{"formula": "Al8PAs3Sb4", "sg": "C2", "case": "+1.5% uniaxial strain along [010], other dimensions held", "xc": "r2SCAN", "m_e* [m₀]": 0.34}
{"formula": "trigonal RhCaO₆Br", "sg": "P312, trigonal", "case": "cell parameters taken from SrRhO₆Br", "xc": "EV93", "m_e* [m₀]": 2.03}
{"formula": "KHBr2", "sg": "I4/mcm", "case": "+3% shear strain between [001] and [100]", "xc": "PBEsol", "m_e* [m₀]": 0.34}
{"formula": "orthorhombic Pb₃CdSSe₃", "sg": "Imm2, orthorhombic", "case": "Imm2 ordering, 50% unlike pairs", "xc": "r2SCAN", "m_e* [m₀]": 0.30}